First-principles data

r2SCAN+rVV10 gives a surface Hf atom (bonded to 6 O, and to O of the adsorbate; 3.0 Å below the adsorbate-free surface's top heavy atom) beside the adsorbed product of the step O-AlMe2* + H2O → O-AlMe(OH)* + CH4 (earlier: AlMe3 monomer binds at O-H and loses Me as CH4) on a-HfO2 (6.7 OH/nm²) (coverage 0.84 per nm²) (remark: one small patch, and a learned potential made the glass; the product may have lower forms) a shortest bond length Hf-O of 2.05 Å, a longest bond length Hf-O of 2.24 Å and a bond length Hf-O (to the adsorbate) of 2.36 Å.